First-principles data

formula; space group; system; functional; remark; result
InSb3S6; Cmc21; 2D sheet, layer count 1; HSE06+D3; -; electron affinity χ 4.1 eV
Al2Ag3Cu3Ni2; Pm; -; MACE-MPA-0 (machine-learned potential); -; "polycrystalline transverse sound velocity 2.174 km s⁻¹; Debye characteristic temperature from elastic data 299.7 K"
ordered Ta1.5Nb1.5B4; P-1; -; r2SCAN; -; mean Nb–neighbor distance (7 nearest neighbors) 2.422 Å
ordered Cs0.5Rb0.5NaSe; P4mm; neutral interstitial Na, 24-atom supercell; HSE06; -; "calculated largest Eg near the Fermi energy 2.626 eV; calculated ε(lowest unoccupied) − ε(highest occupied) 0.000 eV"
Sn4PtS8Se2; Cm; sheet, 1 layer; HISS; -; calculated minimum direct energy gap 2.359 eV
AuAsTe; C2/m; (001) surface, 6.6 Å film; LDA; -; electron affinity χ 4.2 eV
Ga2Ta3N(001) slab; P4132; thickness t = 3.5 Å; r2SCAN; -; density of states N(E) averaged over approximately EF ± 0.2 eV 0.607 states/eV per atom
Sc3Pd2NiSn3; P-62m; neutral Sc vacancy, 27-atom cell; PBEsol; -; density of states N(E) averaged over approximately EF ± 0.4 eV 0.434 states/eV per atom
InBa3Sb2O9; P-3m1; neutral vacancy on the Sb sublattice, 45-atom supercell, referenced to the pure elements; HSE06; doubtful: it includes the strain energy of another functional's geometry; ΔEf 6.2 eV
NbTa2B6; P-31m; neutral vacancy on the Ta sublattice, 27-atom supercell; r2SCAN; -; "mean outward displacement of first-shell atoms from the defect site -0.050 Å; maximum change in position of a host atom 0.064 Å"
corundum-type indium oxide; -; Bi substituting for In, site fraction 1/16; r2SCAN; -; "unit-cell edge length a 5.546 Å; unit cell dimension c 14.60 Å; ⟨d⟩ from the doped site to its 6 NNs 2.334 Å; change in average atomic volume 1.659 %"
Ga3AlSeTe5; Cm; (010) surface, 4.1 Å film; PBEsol; -; electron affinity χ 4.0 eV
Al2Sr3Ge2(010) slab; Immm; thickness t = 12.0 Å; r2SCAN+rVV10; doubtful: it includes the strain energy of another functional's geometry; surface energy γ 1.0 J/m2
SnZnCu2O4; Pmm2; Ga substituting for Zn, site fraction 1/4; r2SCAN+D3(BJ); -; "unit-cell edge length a 5.410 Å; unit-cell edge length b 10.91 Å; unit cell dimension c 4.051 Å; ⟨d⟩ from the doped site to its 4 NNs 1.885 Å; change in average atomic volume -0.828 %"
NaMnCl3; R-3; neutral Mn vacancy, 30-atom cell; PBEsol; -; calculated ε(lowest unoccupied) − ε(highest occupied) 0.239 eV
Bi3CuO6; P2/m; neutral interstitial Li, 40-atom supercell; PBEsol; -; "calculated largest Eg near the Fermi energy 0.819 eV; calculated ε(lowest unoccupied) − ε(highest occupied) 0.000 eV"